- trigonal sodium lithium rhenium chloride (NaLiReCl₆) [#163]: r²SCAN mean Re spin moment together with the spin it induces in its surroundings 3 μ_B